First-principles data

Task: estimate the r²SCAN result for NaCuTiSeS2 [Cmcm].
Answer: ħω_p 0.83 eV, Fermi velocity vF (rms) 1.87 ×10⁵ m/s, ρ0λ product 156 ×10⁻¹⁶ Ω m², minimum plasma energy ħω_p 0.22 eV, plasma frequency along the direction where it is highest 1.29 eV and ρλ along the most favorable axis 65.4 ×10⁻¹⁶ Ω m²

Task: estimate the r²SCAN result for Ca2Ir3ZnGa4 [P-4m2].
Answer: density of states at the Fermi level 0.46 per eV per atom

Task: estimate the r²SCAN result for CaMgPt4 [F-43m].
Answer: avg. Bader vol. (Ca) 12.4 Å³, avg. Bader vol. (Mg) 6.8 Å³ and avg. Bader vol. (Pt) 22.1 Å³

Task: estimate the r2SCAN+rVV10 result for C12H11N5O [P21].
Answer: pressure derivative of the band gap -55.7 meV/GPa, calculated hydrostatic deformation potential of the gap (dE_g/dlnV) 0.75 eV, calculated V(∂Eg^dir/∂V) 0.85 eV and inverse volume compressibility 13.5 GPa

Q: What does r²SCAN give for Y3Mg9Rh2 [Immm]?
A: The number of electrons outside the atoms per formula unit is 0.82.

Task: estimate the r²SCAN result for Sr3Ag2Sn3 [Cmcm].
Answer: calculated band-gap energy 0.0 eV

Task: estimate the r²SCAN result for NbAl [P21/m].
Answer: Re(ε) at 633 nm 4.5 and imaginary relative permittivity (2nk) at 633 nm 23

Task: estimate the r²SCAN result for LaCu2Ag2 [I4/mmm].
Answer: ε2 at 0.5 eV excluding the intraband (Drude) term 99, ε2 at 0.75 eV excluding the intraband (Drude) term 90, ε2 at 1 eV excluding the intraband (Drude) term 41, ε2 at 1.25 eV excluding the intraband (Drude) term 22, ε2 at 1.5 eV excluding the intraband (Drude) term 17 and ε2 at 2 eV excluding the intraband (Drude) term 8.4

Q: What does r2SCAN+rVV10 give for KYMnSe3 [Cmcm]?
A: The VBM-referenced center of mass of the occupied Se 4p partial DOS is -2.05 eV.

Q: What does r²SCAN give for CaLaZn4 [Immm]?
A: The elastic stiffness C44 is 23.5 GPa, the elastic stiffness C55 is 25.6 GPa and the elastic stiffness C66 is 27.7 GPa.

Q: What does r²SCAN give for Sc11Cu4In9 [Cmmm]?
A: The occupation n_5p per In atom is 2.6 and the In 5p-band center vs. EF (occupied states) is -2.63 eV.

Task: estimate the r²SCAN result for GeNb2O6 [R3].
Answer: E_f -2.5 eV per atom